Computed values

decomposition of Si3H8* to SiH3SiH2SiH2* + H* over silicon-terminated NiSi2(111) with preadsorbed nickel (15.6 atoms/nm²), 1.15 nm² cell; rev-vdW-DF2 (remark: this method missed its lab check on clean surfaces' barriers; it binds differently on the clean surface); change in apparent activation energy relative to the clean surface, both measured from the gas phase -3.27 eV
the reaction RhCl3* → RhCl2* + Cl* on Rh(111) precovered with 7.0 CH3 per nm², 1.01 nm² cell; rev-vdW-DF2 (remark: this method missed its lab check on clean surfaces' barriers; the saddle has no imaginary mode on a rigid slab; the clean surface's value is doubtful); change in apparent activation energy relative to the clean surface, both measured from the gas phase 1.56 eV
Mo–(CH3)3CN bond scission step Mo((CH3)3CN)2(N(CH3)2)2* → Mo((CH3)3CN)(N(CH3)2)2* + (CH3)3CN* on an Mo(321) surface carrying 5.4 Al atoms nm⁻², 1.67 nm² cell; r²SCAN+rVV10//rev-vdW-DF2 (remark: the same calculation in rev-vdW-DF2 missed its lab check on clean surfaces' barriers; the clean surface's value is doubtful); change in apparent activation energy relative to the clean surface, both measured from the gas phase 2.07 eV
the reaction Si3H8* → SiH3SiH2* + SiH3* on Si-terminated Mo3Si(110) precovered with 14.8 F per nm², 1.35 nm² cell; r²SCAN+rVV10//rev-vdW-DF2 (remark: the same calculation in rev-vdW-DF2 missed its lab check on clean surfaces' barriers; the layer has a lower arrangement that the search missed; the surface itself rearranges; counts from the reactant's rearranged layer; the top may be too high, as its layer is in a higher form than the reactant's; may include a further rebuilding of the surface; the barrier may be too low, as DFT didn't follow the whole path; an earlier saddle may be higher; it binds differently on the clean surface); change in apparent activation energy relative to the clean surface, both measured from the gas phase 4.35 eV
reaction Ir(EtCp)(chd)* → Ir(cyclo[C(CHCH3)CHCHCHCH])(chd)* + H* on Ir(211) precovered with 5.5 H per nm², 1.82 nm² cell, chd: 1,3-cyclohexadiene; optB88-vdW//rev-vdW-DF2 (remark: the same calculation in rev-vdW-DF2 missed its lab check on clean surfaces' barriers; the clean surface's value is doubtful); change in apparent activation energy relative to the clean surface, both measured from the gas phase 1.90 eV
reaction CH3CH(CH3)OH* → CH3C(CH3)OH* + H* on Ru(0001) precovered with 0.6 p-cymene per nm², 1.59 nm² cell, cymene: p-cymene; rev-vdW-DF2 (remark: this method missed its lab check on clean surfaces' barriers; the clean surface's cell may differ in width); change in apparent activation energy relative to the clean surface, both measured from the gas phase 0.10 eV
reaction Si2H6* → 2 SiH3* on Si-terminated tetragonal MoSi2(112) precovered with 3.6 (Cp) per nm², 1.65 nm² cell; rev-vdW-DF2 (remark: this method missed its lab check on clean surfaces' barriers; the barrier may be too high, as the path starts above the reactants' lowest state; the layer rearranges into a higher form than its reference, and a lower one may exist; the search may have missed a lower arrangement of the layer; the clean surface's cell may differ in width); change in apparent activation energy relative to the clean surface, both measured from the gas phase 1.11 eV
decomposition of SiHCl3* to SiCl3* + H* over silicon-terminated NbSi2(10-12) with preadsorbed fluorine (16.3 atoms/nm²), 1.53 nm² cell; RPBE//rev-vdW-DF2 (remark: the layer has a lower arrangement that the search missed; the barrier may be too high, as the path starts above the reactants' lowest state; the surface itself rearranges; the layer rearranges into a higher form than its reference, and a lower one may exist; may include a further rebuilding of the surface; the clean surface's value is doubtful); change in apparent activation energy relative to the clean surface, both measured from the gas phase 4.25 eV